PET-OMAD-S (machine-learned potential) predicts that orthorhombic In$_{3}$Ga$_{3}$PSb$_{5}$ (Pmm2) has a bulk modulus of 57 GPa.
rVV10 gives PCl5 (P21/c) a bulk modulus of 9 GPa.
r2SCAN gives monoclinic SnGe$_{5}$ (P2$_{1}$/m) a shortest distance from Sn to its first shell of neighbours of 2.597 Å and a longest distance from Sn to its first shell of neighbours of 2.632 Å.
LDA gives rhombohedral Pt$_{2}$NiAl$_{4}$ (R$\bar{3}$m) an energy of formation of -0.89 eV/atom.
PET-OMAD-S (machine-learned potential) gives r-TiAl$_{2}$ (-1.5% biaxial strain in the (001) plane) an energy relative to the unstrained cell of 4.757 meV/atom and a mean in-plane stress, positive in tension of -3.420 GPa.
PBEsol predicts that tetragonal Sc$_{2}$Rh$_{4}$TlAl (P4/mmm) (remark: without LO-TO splitting) has a top optical phonon of 327 cm-1.
r2SCAN gives TiSn3S7Se (R3m) (+2% uniaxial strain along [0001]) (remark: doubtful) a hole mass (harmonic mean over directions) of 1.270 m_e.
vdW-DF3-opt2 predicts that orthorhombic CH$_{3}$Cl (Cmc2$_{1}$) (at 6 GPa) has a volume of 8.7 Å³/atom.
PET-OMat-S (machine-learned potential) predicts that Pb2Hg2Se3Te (P3m1) (remark: without LO-TO splitting) has a top optical phonon of 180 cm-1.
r2SCAN predicts that tetragonal SrCaHf$_{2}$O$_{6}$ (I$\bar{4}$2m) has a lattice constant a of 5.663 Å, a lattice constant c of 8.229 Å, a density of 7.308 g/cm³ and a mean distance to the nearest neighbour of 2.159 Å.
PBEsol gives rhombohedral EuCa$_{6}$ (R$\bar{3}$) (+2.4% biaxial strain in the (0001) plane) a strain normal to the (0001) plane of -0.422 %.
HSE06+D3(BJ) gives In2GaTe2S (P4mm) a density of states within about 0.2 eV of the Fermi level of 0.271 states/eV per atom.
MACE-MPA-0 (machine-learned potential) predicts that hexagonal HfZrN$_{2}$ (P$\bar{6}$m2) has an energy of formation of -1.75 eV/atom.
HSE06+D3(BJ) predicts that Sc2CF2 (R-3m) has a calculated smallest direct gap of 2.353 eV.
PBEsol predicts that orthorhombic HfZrMn$_{3}$Ge$_{4}$ (Fmm2) has an energy of formation of -0.47 eV/atom.
r2SCAN+D3(BJ) gives orthorhombic GaAlSe$_{3}$ (Cmc2$_{1}$) (-1.2% biaxial strain in the (010) plane) a volume of 22.3 Å³/atom.